First-principles data

crystal  symmetry  system  theory  remark  result
clean Mo(110) single-crystal surface  -  ordered monolayer of the phosphonic acid C12H27O3P (R-PO(OH)2 → RPO3H* + ½ H2, R = dodecyl), 3.58 molecules per nm², 1 per cell  optB88-vdW on rev-vdW-DF2 geometries  not checked against measurements; noisy by about 0.05 eV  work function of the uncoated surface 4.85 eV
monoclinic HfO$_{2}$, space group P21/c, with Y on 12.5% and Nb on 12.5% of cation sites  -  stress-free, one quasi-random Hf24Y4Nb4O64 cell  r²SCAN+rVV10  -  density 9.051 g/cm³; effective polar phonon frequency 334 cm-1
an isolated pair of neutral Be and Lu atoms  -  lowest electronic state found, spin-unrestricted  scalar-relativistic r²SCAN  -  expectation value of S² (1.6 Å apart) 0.90; expectation value of S² (1.8 Å apart) 3.76; expectation value of S² (2 Å apart) 3.77; expectation value of S² (2.2 Å apart) 3.78; expectation value of S² (2.4 Å apart) 1.33
germanium-I  -  O$_\text{i}$–O$_\text{i}$ pair, at the measured lattice, charge 0, atom: Ge with 2 O at 1.79 Å and 2 Ge at 2.40 Å, 1.8 Å from the defect  PBEsol ΔSCF on r²SCAN geometries  such values missed their lab check; one k-point can split like atoms by about 0.3 eV; it made Ge-O's shifts about four times too small; r2SCAN's shift here is over 25% off that measured for like bonds  core-level Ge 2p binding-energy shift (relative to the perfect crystal) 0.38 eV
a (111) superlattice of perovskite SrTiO3 and CaHfO3  -  3 and 1 cation planes in turn, stress-free, space group R3, pseudocubic axes a ≤ b ≤ c  r²SCAN+rVV10  not checked against measurements  lattice constant a 3.930 Å; lattice constant b 3.930 Å; lattice constant c 3.930 Å; volume per formula unit 60.69 Å³; mean bond angle at the anions that join octahedra 163.4 degrees; largest deviation of a cell angle from 90° 0.1 degrees
HfF$_{4}$(100)  -  reaction Hf* + 4 F* + 4 CH4(g) → Hf vacancy + Hf(CH3)4(g) + 4 HF(g) at a top Hf atom (originally bonded to 6 F), 1.52 nm² cell  ωB97M-V//r²SCAN+rVV10  r2SCAN+rVV10 missed its lab check on which materials etch  overall reaction energy per atom removed 13.27 eV
amorphous Si$_{3}$N$_{4}$, surface groups: 4.3 NH$_{2}$/nm² + 4.3 NH/nm²  -  reaction N-H* + HfCp(NMe2)3 → N-Hf(C5H5)(NMe2)2* + HNMe2 (HfCp(NMe2)3 = (cyclopentadienyl)tris(dimethylamido)hafnium) at a full inhibitor layer of acetylacetone (enol) (bound by Hacac + NH2* → C5H7O2* + NH3; 3.4 per nm²), less one molecule per cell,, 1.16 nm² cell  rev-vdW-DF2//r²SCAN+rVV10  not checked against measurements; its edge-sharing tetrahedra may be unusually reactive; one patch of a glass that a learned potential made; the slab has a lower form  reaction energy (from the separated reactants to the separated products) 0.87 eV
ruthenium thermal ALD on the Ru(0001) surface by alternating Ru(TMM)(CO)$_{3}$ and H$_{2}$ pulses  -  doses: 10 Pa for 2 s then 100 Pa for 10 s, with 5 s purges, tmm: trimethylenemethane  a mean-field microkinetic model on r²SCAN+rVV10//rev-vdW-DF2 (worse than guessing on published processes)  this model missed its lab check; the model has no sink for the precursor's carbon, so any that stays limits growth  lowest temperature of the ALD window (scanned from 50 to 400 °C) 325 °C
(01$\bar{1}$2) GaF$_{3}$ with one additional GaF$_{3}$ unit  -  reaction Ga(acac)* + F* + Sn(acac)2(g) → Ga(acac)2* + SnF(acac)(g) at the added Ga atom (originally bonded to 6 F), 2.01 nm² cell  r²SCAN+rVV10  not checked against measurements; a state may be metastable  reaction energy of the ligand's uptake -0.98 eV
Cu (copper)  No. 225  Cu vacancy pair  DFT (PBEsol)  the same calculation in r2SCAN missed its lab check on diffusion in compounds, but not in pure metals  formation energy 2.46 eV
RuCl₄(ad) + Al(N(CH₃)₂)2(ad) → RuCl₃(ad) + Al(N(CH₃)₂)2Cl(ad) on RuAl(100) (Al-terminated)  -  -  harmonic transition-state theory on RPBE//rev-vdW-DF2  a bond is so stretched that an adsorbate may be little more than its pieces; close to its periodic image, so may depend on the cell's size  log10 of the backward rate constant in s⁻¹ (300 °C, per site at unit coverages) 1.9
N on O's site in amorphous In-Ga-Zn oxide (In:Ga:Zn = 1:3:2)  -  at an O site originally bonded to Ga at 1.87 Å, Ga at 1.87 Å, Ga at 1.88 Å  DFT (r2SCAN)  a learned potential made the glass; not checked against measurements, and a related check on crystals missed; a single hole may be bound too weakly; one site in one model  effective correlation energy U 0.98 eV